According to DFT (PBEsol), the polar Pca2₁ phase of ZrO2 with 6.25 cat.% Nd and compensating vacancies on 1.56% of O sites ((111) film, -2% biaxial strain, Zr30Nd2O63 SQS cell, single domain, axis 1 = long axis, axis 3 ∥ P (fluorite reference)) (remark: not checked against measurements; functionals disagree widely) has a piezoelectric constant d33,f of a clamped film (along its normal) of -4.61 pm/V. According to DFT (r2SCAN), wurtzite Zn0.67Mg0.33O:Sc with 8.33% cation-site substitution and 4.17% of cation sites vacant for charge compensation (zero stress, one Zn26Mg16Sc4O48 special quasirandom structure (SQS), single-domain) (remark: the same calculation in r2SCAN+rVV10 missed its lab check; functionals disagree widely) has a piezoelectric constant d33,f of a clamped film (along c) of 17.50 pm/V.